DFT results

When an I atom (in I3Si; bonded to Si) of reacted SiI4 (split into I3Si (on Hf and O) and I (on Hf)) on bare monoclinic HfO2(-111) (coverage 0.76 per nm²) is calculated with r2SCAN ΔSCF on r2SCAN+rVV10 geometries (remark: its lab check passed, but had no case like this; other products may be lower), the core-level I 3d5/2 binding energy (from the vacuum level of the adsorbate-free surface, calibrated to one measured line) is 625.93 eV.